DFT-PBEsol gives the (11-20) FePt2Au surface (space group No. 166) (5.5 Å slab) a WF of 5.07 eV.